Simulation summary

alpha-PbBiVO<sub>5</sub> | r2SCAN | bulk modulus B 23 GPa
ordered MgTe<sub>0.75</sub>S<sub>0.25</sub> (space group No. 25), Bi<sub>Te</sub> | the study of a defect (r²SCAN+rVV10, against HSE06's band edges) | E<sub>form</sub> (mid-gap Fermi level, growth conditions favoring the defect) 1.20 eV | E<sub>form</sub> (lowest-energy defect site, midgap E<sub>F</sub>, growth conditions favouring the defect) 1.20 eV
ordered Mg<sub>0.4</sub>Cd<sub>0.6</sub>S (space group No. 119) | r²SCAN+rVV10 | cell volume per atom 23.9 Å3/atom
YAl3N4 (space group Cm), interstitial S | r2SCAN (remark: with the framework broken) | E<sub>b</sub> of one added S atom -1.06 eV
Sr<sub>3</sub>(BO<sub>3</sub>)P (space group No. 194) | QSGW | computed electronic band gap 4.07 eV
K<sub>4</sub>Fe<sub>4</sub>(PO<sub>4</sub>)<sub>5</sub> (space group No. 9) | r²SCAN+U | cell volume per atom 13.7 Å3/atom
epsilon-CoSi, Cl<sub>i</sub> | r2SCAN (remark: with the framework broken) | E<sub>b</sub> of one added Cl atom -8.38 eV
Y2Cu5Al5 (space group Pmmm), (001) surface | r2SCAN (remark: on the YAl side of (001), nearest to Al) | r²SCAN barrier height ΔE‡ for dissociating adsorbed N<sub>2</sub> 0.48 eV | r2SCAN N<sub>2</sub>(g) dissociative chemisorption barrier 0.34 eV | r²SCAN co-adsorption energy of adjacent N<sub>2</sub> fragments -2.21 eV
Tm<sub>2</sub>NpO<sub>6</sub> (space group No. 136) | r2SCAN (remark: 4f moments left out; the magnetic order is undecided) | net magnetic moment μ 0.00 μ_B/atom
CdGa<sub>2</sub>Cl<sub>8</sub> (space group No. 7) | r²SCAN+rVV10 | bulk modulus B 14 GPa
Sn2SiO6 (space group C2/c) | HSE06 | computed minimum direct band gap 3.89 eV | computed electronic band gap E<sub>g</sub> with SOC included 3.89 eV
TlNiS (space group No. 129) | r2SCAN | formation energy per atom -0.30 eV atom⁻¹
BaPbF<sub>6</sub> (space group No. 166) | r2SCAN | bulk modulus B 54 GPa
HfCl4 (space group P2/c), Nb on Hf's site | the study of a defect in HSE06 (on r²SCAN+rVV10's structures) | HSE06 donor transition level of the dopant below the conduction-band minimum 3.11 eV | HSE06 defect acceptor level above the VBM 3.89 eV | deepest defect level from the nearest band edge (HSE06) 2.09 eV
ordered CdTe<sub>0.25</sub>S<sub>0.75</sub> (space group No. 215) | r²SCAN+rVV10 | cell volume per atom 27.2 Å3/atom
Gd<sub>2</sub>RuGa<sub>4</sub>Sn<sub>2</sub> (space group No. 139) | r2SCAN | maximum local magnetic moment 7.11 Bohr magnetons | J<sub>s</sub> 0.00 T | absolute spin polarisation at the Fermi level 0.00 % | energy by which FM order is favored over the best competing order -15 meV per magnetic atom
1T'-TaTe2 (space group C2/m) | r²SCAN+rVV10 | energy cost of the most favourable interchange of two atoms of different species 3.82 eV
ZnGa<sub>4</sub>Sb<sub>4</sub>Te (space group No. 160) | the study of doping limits (r²SCAN, against HSE06's band edges) | p-type doping limit above the VBM -0.33 eV | n-type doping limit below the conduction band minimum 0.28 eV
Ta<sub>5</sub>Ge<sub>3</sub> (space group No. 193) | r2SCAN | elongation ratio of the Wulff shape 1 | Wulff shape flatness 1.26 | area fraction of the dominant facet family in the Wulff shape 34 % | area-averaged γ of the equilibrium crystal shape (ECS) 1.885 J m⁻² | E<sub>form</sub> (5 nm NP) -0.074 eV atom⁻¹ | sphericity of the Wulff shape 0.96
olivine-type Mg<sub>2</sub>SiSe<sub>4</sub> | r²SCANh | computed minimum direct band gap 3.21 eV | computed electronic band gap E<sub>g</sub> with SOC included 3.20 eV | volumetric mass density 3.99 g/cm^3 | signed distance to the hull of all other phases (positive above) -19 meV/atom
Pb4SnTeS4 (space group R3m) | r2SCAN | volumetric mass density 7.21 g/cm^3 | signed distance to the hull of all other phases (positive above) 29 meV/atom | energy of cohesion 3.42 eV atom⁻¹
Ba<sub>3</sub>AlO<sub>5</sub> (space group No. 140) | r²SCAN+rVV10 | cell volume per atom 16.7 Å3/atom
AgIn3As2Se2 (space group P-4m2), start: HSE06 | GW (G0W0 from HSE06) | computed electronic band gap 0.59 eV
wurtz-stannite Cu<sub>2</sub>ZnSiS<sub>4</sub> | HSE06+D3 | computed electronic band gap 2.82 eV [measured: band gap = 3.1 eV (wurtz-stannite, indirect, E parallel to c, extrapolated to 0 K)]